First-principles data

## interstitial H near the interface of amorphous Al2O3 on amorphous InGa3Zn2O8, 4.0 Å into the amorphous InGa3Zn2O8 from interface 1, bonded to 1 O at charge +1, bonded to 1 Ga + 1 Zn at charge -1
HISS results
remark: one site in one model; a metastable level in HSE06; includes a wider rearrangement of the stack; the same calculation in HSE06 missed its lab check
thermodynamic transition level ε(0/-1) relative to the valence band maximum of amorphous InGa$_{3}$Zn$_{2}$O$_{8}$: 1.31 eV